Computed values

crystal, symmetry, system, functional, result
BiCuF₂S, Cmcm, -, OFR2, calculated band-gap energy 1.94 eV
SnS₂ (tin disulfide), I4₁/amd, "germanium substituting for sulfur, substitution level 1/16", DFT-LDA, largest atomic spin magnetic moment 0.000 μ_B
Ag₂CaGa, R-3m, -, DFT-LDA, average DOS within approximately ±0.2 eV of the Fermi level 0.379 states/eV per atom; mean Fermi speed 8.547 10⁵ m/s
V3S2, -, "Ti substituting for V (13-fold site) in a sheet, 6.67% Ti", WC, average DOS within approximately ±0.4 eV of the Fermi level 0.737 states/eV per atom
Pd₂Y₃Zn, P4/mmm, "cobalt substituting for palladium, substitution level 1/8", HISS, average DOS within approximately ±0.4 eV of the Fermi level 0.528 states/eV per atom
GeSeSnTe, R3m, -, HSEsol, calculated band-gap energy 0.61 eV
FeMnSi₂Y(100) surface, I-4m2, 5.8-Å-thick slab, DFT-LDA, net magnetization 0.67 μB per atom
AuCu₂Y₃, P4/mmm, -, PET-MAD-S 1.6 (machine-learned potential), bulk modulus B0 74 GPa